PBEsol ΔSCF on r²SCAN geometries predicts that Si at the Hf position next to the O vacancy in m-hafnium oxide (charge 0, on the O site with 3 Hf at 2.04 to 2.14 Å, atom: Hf with 6 O at 2.01 to 2.16 Å, 2.2 Å from the defect) (remark: such values missed their lab check, which had only other elements; the frozen core may make Hf's shifts 10 to 20% too large) has a core-level Hf 4f binding-energy shift (relative to the perfect crystal) of 0.20 eV.

PBEsol ΔSCF on r²SCAN geometries predicts that B at the Si position in hafnium silicate (I41/amd, #141) (charge -1, atom: Hf with 8 O at 2.11 to 2.38 Å, 2.8 Å from the defect) (remark: such values missed their lab check, which had only other elements; the frozen core may make Hf's shifts 10 to 20% too large) has a core-level Hf 4f binding-energy shift (relative to the perfect crystal) of -0.48 eV.